Within r2SCAN+rVV10, Ga2Te2S [No. 44] is found to have a bulk modulus of 31 GPa.

Within r2SCAN, Y2B5 [No. 15] is found to have an elastic constant (C44) of 116 GPa, an elastic constant (C55) of 108 GPa, an elastic constant (C66) of 52.5 GPa, an elastic constant (C15) of 58.4 GPa, an elastic constant (C25) of -20.1 GPa and an elastic constant (C35) of -28.5 GPa.

InAuSc [No. 190] was studied in r2SCAN, where its unscreened plasma energy of free electrons equals 1.69 eV, its least unscreened plasma energy over polarisations equals 1.07 eV, its lowest plasmon equals 11.77 eV, its sunlight absorbed by an opaque piece equals 43 %, its daylight through a 10 nm film equals 21 % and its width of hyperbolic range equals 0.00 eV.

The 121Sb Mössbauer spectrum of Sr3Sb2O [Pbam] was studied in r2SCAN+rVV10, where its mean isomer shift against InSb equals 0.93 mm/s.

Within r2SCAN, PdRh6Ni [No. 12] is found to have a quadrupole coupling size (Pd) of 7.55 MHz and a highest NQR line (Pd) of 2.10 MHz.

Cu7Mg6 [No. 166] was studied in r2SCAN, where its unscreened plasma energy of free electrons equals 6.30 eV, its least unscreened plasma energy over polarisations equals 5.66 eV, its lowest plasmon equals 11.43 eV, its plasmonic quality −ε1/ε2 at 633 nm equals 1.5, its sunlight absorbed by an opaque piece equals 20 % and its daylight through a 10 nm film equals 28 %.

V3Ti3Sb2 [No. 155] was studied in r2SCAN, where its electrons per atom (filled shells, Sb 5p) equals 3.8 and its band centre from the Fermi level (filled shells, Sb 5p) equals -4.26 eV.

Within r2SCAN+rVV10, Y6Ge2AsTe3 [No. 12] is found to have a permittivity at 633 nm (ε1) of 7.5 and a permittivity at 633 nm (ε2) of 9.9.

Within r2SCAN+rVV10, C6H2O2N2Cl2 [No. 2] is found to have a gap slope with pressure of -58.8 meV/GPa, a calculated gap slope with log volume of 0.74 eV, a calculated least direct gap slope with log volume of 0.83 eV and a hydrostatic bulk modulus of 12.6 GPa.

pyrochlore lutetium titanate [No. 227] was studied in r2SCAN, where its mean Bader basin volume (Lu) equals 11.7 Å³, its mean Bader basin volume (Ti) equals 6.7 Å³ and its mean Bader basin volume (O) equals 12.6 Å³.

Within r2SCAN, RhZr2Hf [No. 123] is found to have an absorption of a small sphere in water (400 to 700 nm) of 16 μm²/μm³ and an absorption of a small sphere in water (700 to 1350 nm) of 4.8 μm²/μm³.

Within r2SCAN+rVV10, Ba2NCl [No. 166] is found to have a bulk over shear modulus of 2.22, a longitudinal sound speed of 3.91 km/s, a transverse sound speed of 2.07 km/s, a mean sound speed of 2.32 km/s, a Debye temperature of 229 K and a minimum lattice thermal conductivity of 0.50 W/(m K).